Computed values

Q: What does RPBE//r2SCAN+rVV10 give for the etch step (*Si)2(*SiBr)SiBr → the surface without it + SiBr2(g) (SiBr2 leaving, with its neighbour's Br; once the site has reacted with 1 Br2) on bare Si(100), with buckled dimers (p(2×2)) (1.18 nm² cell) (remark: r2SCAN+rVV10 missed its lab check on desorption; for the first to leave a perfect terrace)?
A: The reaction energy (to the separated products) is 4.22 eV and the desorption energy of the gaseous product is 1.87 eV.

Task: estimate the ωB97X-D3(BJ) result for gaseous GaClI2 (name: chlorodiiodogallium).
Answer: Hirshfeld charge on the Ga atom 0.39 e, Hirshfeld charge on the Cl atom -0.19 e and Hirshfeld charge on each I atom -0.10 e

Q: What does r2SCAN-D4/SMD//B3LYP-D4 give for the aqueous cleavage of the Si-N bond of Si(NHSiH3)3-NH2 (a cluster model of silicon nitride) by HO2⁻ (keeping its O-O bond) (3 further explicit waters, etchant at 1 mol/L, associative path) (remark: this method missed its lab check; ωB97M-V's Si-N barriers are far below those from measured etch rates)?
A: The Gibbs energy barrier at 25 °C (largest rise from the reactants or any minimum reached first) is 45.3 kJ/mol and the log10 of the Eyring rate per bond in s⁻¹ (25 °C, 1 mol/L of etchant) is 4.9.

Q: What does r²SCAN give for an O atom (bonded to 3 In and 1 Zn at 1.98 to 2.27 Å) in amorphous In-Ga-Zn-O (In:Ga:Zn = 2:1:2) (defect-free, quenched sample 1) (remark: such values missed their lab check; a learned potential made the glass)?
A: The quadrupole coupling C_Q of ¹⁷O is 1.28 MHz and the field-gradient asymmetry η is 0.08.

Task: estimate the ωB97M-V/SMD//B3LYP-D4 with no outer waters result for [VO₂F₃]²⁻(aq) (trigonal bipyramidal, singlet).
Answer: intrinsic atomic orbital charge on V 1.51 e, mean intrinsic atomic orbital charge per F ligand -0.68 e and mean intrinsic atomic orbital charge per oxo ligand -0.74 e

Q: What does LC-ωPBE-D3(BJ)/SMD//B3LYP-D4 give for the Si–N bond-breaking step in wet etching of silicon nitride by aqueous HF in the presence of H₃O⁺ (SiF-NH at one corner of a Si₄(NH)₆ cage cluster, H at the others) (3 further explicit waters, etchant at 1 mol/L, its parts already together, associative path) (remark: this method missed its lab check; ωB97M-V's Si-N barriers are far below those from measured etch rates)?
A: The Gibbs energy barrier at 25 °C (largest rise from the reactants or any minimum reached first) is 12.9 kJ/mol and the log10 of the Eyring rate per bond in s⁻¹ (25 °C, 1 mol/L of preassociated etchant) is 10.5.

Task: estimate the LAK on r2SCAN geometries result for a Zn atom (bonded to 5 O; 3.47 Å from the defect) at an O vacancy (charge +2; the missing O was bonded to 2 In and 1 Ga; nearest metals Ga at 2.4 Å, In at 2.6 Å, Ga at 3.2 Å, In at 3.3 Å and Zn at 3.4 Å) in amorphous In-Ga-Zn-O (In:Ga:Zn = 3:1:2) (remark: such values missed their lab check; a learned potential made the glass; the sign means little, as η is near 1).
Answer: quadrupole coupling C_Q of ⁶⁷Zn 22.2 MHz

Task: estimate the r²SCAN result for YAl₂ (space group Fd3̄m, No. 227) (remark: not checked against measurements).
Answer: share of the Fermi surface area (open sheets) 52 %, share of the Fermi surface area (closed electron pockets) 36 % and share of the Fermi surface area (closed hole pockets) 11 %

Q: What does HSE06 ΔSCF on r2SCAN geometries give for an O atom (of a hydroxyl; neighbours In at 2.26 Å (which has 6 O), In at 2.28 Å (5 O), In at 2.33 Å (6 O); H at 0.980 Å; 0.98 Å from the defect) at interstitial H (charge +1; as a hydroxyl; nearest metals In at 2.7 Å, In at 2.7 Å, Ga at 2.8 Å, In at 2.8 Å and In at 2.9 Å) in amorphous In-Ga-O with In:Ga = 1:1 (remark: a learned potential made the glass; includes a lasting rearrangement of the glass; without the cell's charged background, about 0.2 eV higher per unit of positive charge)?
A: The core-level O 1s binding-energy shift (relative to its element's mean in the defect-free film) is 1.39 eV.

Task: estimate the HSE06 on r2SCAN geometries result for an O atom (bonded to 1 In, 1 Ga and 1 Zn; 3.35 Å from the defect) at an O vacancy holding one H (charge +1; as H on metal; the missing O was bonded to 1 In, 2 Ga and 1 Zn; nearest metals Ga at 1.9 Å, Zn at 2.1 Å, In at 2.3 Å, Ga at 2.5 Å and Ga at 2.9 Å) in amorphous form of InGaZnO₄ (remark: such values missed their lab check; a learned potential made the glass).
Answer: quadrupole coupling C_Q of ¹⁷O 5.69 MHz

Q: What does ωB97M-V//ωB97X-D3(BJ) give for gaseous Ni(CO)2(thf) (name: dicarbonyl(tetrahydrofuran)nickel)?
A: The C 2p share of the extra electron's orbital in the fragmented anion is 65 %, the O 2p share of the extra electron's orbital in the fragmented anion is 22 %, the share of the extra electron's orbital in the fragmented anion that lies outside the free atoms' occupied shells is 13 % and the root-mean-square radius of the extra electron's orbital in the fragmented anion is 2.4 Å.

Task: estimate the rev-vdW-DF2 result for the reaction Ta(NH2)Br5* → Ta(NH)Br5* + H* on N-terminated ε-TaN(10-11) (remark: a lower path, on which other bonds change too, may exist; the barrier may be far too high, as the path may not begin at the reactant's lowest pose).
Answer: N-H distance in the transition state (breaking bond) 1.26 Å, magnitude of the transition state's imaginary frequency (rigid slab) 1216 cm-1, net Bader charge on the adsorbate in the transition state -0.91 e and zero-point correction to the forward barrier -0.11 eV